| Crystal | Space group | Functional | Average nearest-neighbor distance at the 14-coordinate Zr site [Å] |
|---|---|---|---|
| Zr8Co6PdPt | P2/m, no. 10 | r2SCAN meta-GGA | 3.001 |